Calculated properties

According to r2SCAN, monoclinic indium orthovanadate [C2/m, no. 12] has a magnetic moment of 0.00 μB/atom. According to optB86b-vdW, Hf$_{3}$Te$_{2}$ [I4/mmm, no. 139] has a magnetic moment of 0.00 μB/atom. According to r2SCAN+U, chalcopyrite BeGeN$_{2}$ has a magnetic moment of 0.00 μB/atom. At the PBEsol level, Sr$_{3}$Ni$_{7}$N$_{4}$ [Immm, no. 71] (remark: the magnetic order is undecided) shows a magnetic moment of 0.09 μB/atom. According to r2SCAN, Ca3UO6 [P21/c] has a magnetic moment of 0.00 μB/atom. At the r2SCAN level, SmPtGe [Pnma, no. 62] (remark: 4f moments left out) shows a magnetic moment of 0.00 μB/atom. At the r2SCAN+rVV10 level, TaSbO4 [Pnna] shows a magnetic moment of 0.00 μB/atom. According to r2SCAN, NaAu$_{4}$In$_{2}$ [I4/mmm, no. 139] has a magnetic moment of 0.00 μB/atom. At the r2SCANh level, NaGaO2 [R-3m] shows a magnetic moment of 0.00 μB/atom. According to r2SCAN, Ge$_{5}$Te$_{6}$ [R$\bar{3}$m, no. 166] has a magnetic moment of 0.00 μB/atom. According to r2SCAN, ScRhH$_{3}$ [Pm$\bar{3}$m, no. 221] has a magnetic moment of 0.00 μB/atom. According to r2SCAN, RhO2 [Pa-3] has a magnetic moment of 0.26 μB/atom.